formula & case & method & remark & 0 K bond dissociation energy [eV] \\
\hline
gas-phase dissociation Si(OH)2(OEt) → Si(OH)2 + OEt & - & ωB97M-V//ωB97X-D3(BJ) & not checked against measurements; a structure keeps a stray imaginary mode & 2.60 \\
ZnH + OH dissociation channel of the isolated ZnH(OH) molecule & - & PBE0-D3(BJ)//ωB97X-D3(BJ) & not checked against measurements & 4.18 \\
SeO(OH) + O channel of gas-phase SeO$_2$(OH) dissociation & - & PBE0-D3(BJ)//ωB97X-D3(BJ) & not checked against measurements & 2.53 \\
gas-phase dissociation SH(NMe2) → S(NMe2) + H & - & CCSD(T)//ωB97X-D3(BJ) & not checked against measurements & 2.95 \\
gas-phase dissociation ZnCl(OEt) → Zn(OEt) + Cl & - & ωB97M-V//ωB97X-D3(BJ) & not checked against measurements & 4.51 \\
gas-phase dissociation SbH2(SMe) → SbH2 + SMe & - & CCSD(T)//ωB97X-D3(BJ) & not checked against measurements & 2.33 \\
In(NH$_2$) + H channel of gas-phase InH(NH$_2$) dissociation & - & CCSD(T)//ωB97X-D3(BJ) & not checked against measurements & 1.01 \\
CF$_3$ + CHF dissociation channel of the isolated CF$_3$CHF molecule & parent molecule: 1,2,2,2-tetrafluoroethyl radical & r2SCAN-D4//ωB97X-D3(BJ) & not checked against measurements & 3.97 \\
Cd(OH) + OH dissociation channel of the isolated Cd(OH)$_2$ molecule & - & B2GP-PLYP-D3(BJ)//ωB97X-D3(BJ) & not checked against measurements & 3.46 \\
CoO + F channel of gas-phase CoOF dissociation & - & B2GP-PLYP-D3(BJ)//ωB97X-D3(BJ) & not checked against measurements; spin-contaminated & 5.69 \\
gas-phase dissociation c-C4H2F6 → C4HF6 (SMILES FC1(F)[CH]C(F)(F)C1(F)F) + H & parent molecule: 1,1,2,2,3,3-hexafluorocyclobutane & B2GP-PLYP-D3(BJ)//ωB97X-D3(BJ) & not checked against measurements & 4.35 \\
gas-phase dissociation AlF3(SMe2) → AlF3 + Me2S & - & PBE0-D3(BJ)//ωB97X-D3(BJ) & not checked against measurements & 1.34 \\
gas-phase dissociation hfac → CF3C(O)CHCO + CF3 & parent molecule: the neutral radical of the hexafluoroacetylacetonato ligand & B2GP-PLYP-D3(BJ)//ωB97X-D3(BJ) & not checked against measurements & 0.72 \\
the gas-phase dissociation tBuSH → StBu + H & parent molecule: tert-butanethiol & PBE0-D3(BJ)//ωB97X-D3(BJ) & not checked against measurements & 3.61 \\
NH$_2$ + Cl channel of gas-phase NH$_2$Cl dissociation & - & PBE0-D3(BJ)//ωB97X-D3(BJ) & not checked against measurements & 2.56 \\
In(OH)$_2$ + OH dissociation channel of the isolated In(OH)$_3$ molecule & - & r2SCAN-D4//ωB97X-D3(BJ) & not checked against measurements & 3.32 \\